According to ωB97M-V//r2SCAN+rVV10, gaseous AlF(CH3)2 (remark: only r2SCAN+rVV10 has a lab check's verdict) has a dimerisation energy per dimer formed, with bound dimers negative of -1.95 eV. At the ωB97M-V//r2SCAN+rVV10 level, gaseous InFI2 (remark: only r2SCAN+rVV10 has a lab check's verdict) shows a dimerisation energy per dimer formed, with bound dimers negative of -2.02 eV. According to HSE06-D3(BJ)//r2SCAN+rVV10, gaseous Ga(OCH3)3 (remark: only r2SCAN+rVV10 has a lab check's verdict) has a dimerisation energy per dimer formed, with bound dimers negative of -2.07 eV.